PdCu2BaO4 [Ama2] by r2SCAN meta-GGA -> DOS within ~0.4 eV of E_F 0.435 states/eV per atom
Cu2La2Mg [P4/mbm], (101) face, 3.5 Å film by optPBE-vdW -> theoretical band gap E_g 0.0 eV
GaPtHf [P-62c], Sn substitutional on Ga, 1 in 12 by DFT-LDA (remark: doubtful: it includes the strain energy of another functional's geometry) -> substitution energy 0.6 eV
CuPt7 [Fm-3m], In substitutional on Cu, 1 in 4 by r2SCAN meta-GGA -> lattice parameter a 7.841 Å, average distance from the impurity site to the 12 nearest atoms 2.817 Å, atomic volume change ΔΩ/Ω_0 1.365 %
ReZnPbSrO6 [I-4] by MS-PBEl -> DOS within ~0.4 eV of E_F 0.354 states/eV per atom, spin polarisation near the Fermi level 70.49 %, largest on-site spin moment 0.790 Bohr magnetons
InV2 [I4/mmm] by PET-OMat-S (machine-learned potential) -> average volume per atom 16 A^3/atom
WTaN [P4/nmm], (100) face, 6.1 Å film by r2SCAN meta-GGA -> γ_surf 3.6 J/m^2
W3MoS3Te5 [P1], P substituting for S (site 3 of 3), 1 in 6 by rVV10 -> substitution energy 1.2 eV
MoV [Pm-3m], (110) face, 8.6 Å film by vdW-DF3-opt2 -> γ_surf 3.0 J/m^2
Sn5O6 [P21/c], Se substitutional on O (site 2 of 3), 1 in 24 by HSE06 hybrid DFT -> theoretical largest eigenvalue gap in the neighborhood of the Fermi level 2.194 eV, theoretical energy gap between occupied and unoccupied states 2.194 eV
CsBH4, (001) film, about 14 Å thick (on the ordered crystal's own axes), with Br for the outermost H by HISS -> theoretical band gap E_g 0.0 eV
Bi2SrO4 [C2/m], Na substitutional on Sr, 1 in 4 by rev-vdW-DF2 -> total magnetic moment per cell 0.999 Bohr magnetons, largest on-site spin moment 0.310 Bohr magnetons
CoBaF6 [R-3m], (11-20) face, 3.6 Å film by HSE06 hybrid DFT -> ionization potential (IP) 10.0 eV
PdPtCo2 [P4/nmm], (100) face, 6.6 Å film by HSE06 hybrid DFT -> WF 4.5 eV
La2Pd4Ge3As [P4mm] by rVV10 -> DOS within ~0.4 eV of E_F 0.525 states/eV per atom
ZnIrNb [P-62m], Li substitutional on Zn, 1 in 9 by r2SCAN meta-GGA -> DOS within ~0.4 eV of E_F 0.644 states/eV per atom
orthorhombic iridium monosilicide, (010) face, 4.9 Å film by vdW-DF3-opt1 -> DOS within ~0.2 eV of E_F 0.443 states/eV per atom
ZnCsAs [P-6m2], (11-20) face, 4.2 Å film by HISS+SOC -> ionization potential (IP) 3.3 eV
AlCoTi [Cmcm], (100) face, 7.7 Å film by r2SCAN meta-GGA -> γ_surf 2.2 J/m^2
NiBi2O6 [Pnnm] by PBEsol+DMFT -> long-time d-shell moment in the paramagnet (maximum over sites) 0.237 Bohr magnetons, instantaneous d-shell moment (maximum over sites) 1.249 Bohr magnetons
Ti2WHfO8, (100)-cut slab, about 10 Å thick ({100} on the underlying tetragonal axes), with Se for the outermost O by DFT (PBEsol) -> magnetic moment 0.2 μ_B/atom
Al3ZnAu4Sr2 [P-4m2], Ag substitutional on Au (site 2 of 3), 5% Ag by r2SCAN meta-GGA -> DOS within ~0.4 eV of E_F 0.461 states/eV per atom
Ni2HfSi2 [I4/mmm], Cd substitutional on Hf, 1 in 5 by r2SCAN meta-GGA -> lattice parameter a 3.771 Å, length of lattice vector c 9.516 Å, average distance from the impurity site to the 16 nearest atoms 2.977 Å, atomic volume change ΔΩ/Ω_0 1.431 %
Al5Ni2Rh2Ir [R3m], Si substitutional on Al (next to 1 Ir, 1 Ni and 6 Rh), 20% Si by DFT-LDA -> DOS within ~0.4 eV of E_F 0.343 states/eV per atom